Calculated properties

## orthorhombic BaY2Te4 [Cmcm]
HSE06 results
theoretical band gap: 1.07 eV